DFT results

Task: estimate the HSE result for chalcopyrite CuAlS2 (I-42d).
Answer: calculated minimum direct energy gap 3.17 eV
As measured, it has a band gap of 3.5 eV (chalcopyrite, direct).

Task: estimate the r²SCAN+rVV10 result for BaCaBiF<sub>7</sub> (P2<sub>1</sub>/c, No. 14).
Answer: cell volume per atom 15 Å³/atom

Task: estimate the r²SCAN result for Y3AlC (Pm-3m).
Answer: mass density 4.35 g/cm³, energy relative to competing phases -92 meV per atom, atomization energy per atom 5.25 eV/atom and N(E<sub>F</sub>) 0.09 per eV per atom

Q: What does HSE give for Mn<sub>3</sub>PaO<sub>6</sub> (P1, No. 1)?
A: The maximum magnetic moment on an individual atom is 4.23 μ_B, the μ<sub>0M</sub> is 0.57 T and the energetic preference for ferromagnetism over the lowest-lying alternative ordering is -35 meV per magnetic atom.

Task: estimate the r²SCAN result for ScCoSi3 (Cmmm).
Answer: ΔE<sub>f</sub> -0.6 eV/atom

Task: estimate the PET-MAD corrected by r²SCAN, by classical dynamics result for HfGeO4 (I41/a).
Answer: mean α<sub>L</sub> (300–1200 K) from MD with a DFT-corrected interatomic potential 7.4 ppm/°C

Q: What does r²SCAN+rVV10 give for KMgSb (P4/nmm, No. 129)?
A: The incompressibility is 27 GPa.

Q: What does HSE give for ordered Ga<sub>0.2</sub>Al<sub>0.8</sub>Sb (Imm2, No. 44)?
A: The calculated minimum direct energy gap is 1.85 eV.
Measurements on Ga0.2Al0.8Sb (alloy, F-43m) find a band gap of 1.49 eV (300 K, cast ingot, p-type 8.6e17 to 2.8e18 cm-3, optical).

Q: What does r²SCAN+rVV10 give for Fe<sub>5</sub>Ge<sub>2</sub> (R-3m, No. 166)?
A: The incompressibility is 157 GPa.

Q: What does r²SCAN give for NaIn<sub>8</sub> (I4/mmm, No. 139)?
A: The mass density is 6.67 g/cm³, the atomization energy per atom is 2.32 eV/atom and the N(E<sub>F</sub>) is 0.40 per eV per atom.

Task: estimate the r²SCAN result for the (1 3 1) face of Mn<sub>2</sub>Co<sub>3</sub>Al (Cmmm, No. 65).
Answer: surface formation energy 2.4 J/m^2

Q: What does r²SCAN+U give for Mn<sub>2</sub>Sc<sub>2</sub>O<sub>7</sub> (Fd-3m, No. 227)?
A: The cell volume per atom is 10 Å³/atom.